Calculated properties

crystal  symmetry  system  theory  remark  result
In2BP2As  I-4m2  (100) surface, 3.8 Å film  DFT-PBEsol  -  surface energy σ 0.46 J/m2
NbMoSe2Te2  P-6m2, no. 187  substitutional Ta on the Mo site (Ta(Mo)), substitution level 1/4  DFT-PBE  doubtful  density of states within about 0.4 eV of the Fermi energy 0.584 states/eV per atom
Lu2Si3N4O3(100) slab  P-421m, no. 113  film 7.6 angstroms in thickness  DFT-r2SCAN  -  computed energy band gap 1.66 eV
Mn3Ir(0001) slab  P63/mmc, no. 194  film 4.0 angstroms in thickness  DFT-PBE  doubtful  mean nearest-neighbour (NN) spacing 2.344 Å; separation of the film's two opposite outermost atomic planes 1.980 Å; shortest nearest-neighbor distance 2.310 Å